C4H9N7 in P21/m, at 2 GPa / rVV10 (remark: doubtful) / hole eff. mass (directional harmonic avg.) 8.050 m_0
germanium(IV) selenide in P41212, tetragonal, +1.5% shear strain between [100] and [001] / DFT (r2SCAN) / hole eff. mass (directional harmonic avg.) 0.674 m_0 / median optical excitation energy 4.759 eV / strain energy E_s 0.450 meV per atom / shear stress component 0.334 GPa
La2CI2 in P-3m1, trigonal / DFT (LDA) (remark: doubtful: the gap is so narrow that the bands may be inverted) / hole eff. mass (directional harmonic avg.) 1.572 m_0
KNaMnH6 in F-43m, cubic / rSCAN (remark: doubtful) / hole eff. mass (directional harmonic avg.) 1.893 m_0
C2H3AgClN in P21/m, at 1.5 GPa / rev-vdW-DF2 / hole eff. mass (directional harmonic avg.) 1.830 m_0
BaLaCuS2Te in Cmcm, orthorhombic / DFT-PBEsol / hole eff. mass (directional harmonic avg.) 0.511 m_0
Mg2LaTaO6 in R-3, +1% uniaxial strain along [11-20] / AM05 (remark: doubtful) / hole eff. mass (directional harmonic avg.) 2.563 m_0
C6H6IP in P21/m, monoclinic, -2.4% uniaxial strain along [010], other dimensions held / rVV10 / hole eff. mass (directional harmonic avg.) 2.606 m_0 / strain energy E_s 0.465 meV per atom / uniaxial stress (+ tensile, − compressive) -0.488 GPa
Cd3Zn2Te5 in R3m / DFT (r2SCAN) / hole eff. mass (directional harmonic avg.) 0.241 m_0
I2Br in C2, monoclinic, -0.5% uniaxial strain along [100] / rev-vdW-DF2 / hole eff. mass (directional harmonic avg.) 0.807 m_0 / strain energy E_s 0.058 meV per atom / uniaxial stress (+ tensile, − compressive) -0.044 GPa
TlGaF6 in R-3, -1.5% biaxial strain in the (0001) plane / hybrid DFT (HSE06) (remark: doubtful) / hole eff. mass (directional harmonic avg.) 2.219 m_0
C2H4N2NiSe4 in P21/c, on the lattice of C2H4N2NiS4 / N12 (remark: doubtful) / hole eff. mass (directional harmonic avg.) 3.377 m_0
NiAs-type MgTe in P63/mmc, +4.5% biaxial strain in the (0001) plane, other dimensions held / TASK / hole eff. mass (directional harmonic avg.) 0.384 m_0
C6Al2Cl10N2S4 in P-1, triclinic / DFT (LDA) / hole eff. mass (directional harmonic avg.) 2.530 m_0
K2LaNb5O15 in P4/mbm, tetragonal, -3.6% biaxial strain in the (001) plane, other dimensions held / DFT (r2SCAN) / hole eff. mass (directional harmonic avg.) 2.401 m_0 / strain energy E_s 45.11 meV per atom / mean in-plane stress σ_∥ (positive = tensile) -15.66 GPa
GdLa2O4Cl in P4/mmm / DFT-PBEsol / hole eff. mass (directional harmonic avg.) 1.512 m_0 / elastic constant C11 155.4 GPa / elastic constant C12 56.66 GPa / elastic constant C13 19.99 GPa / elastic constant C33 72.72 GPa / elastic constant C44 -3.40 GPa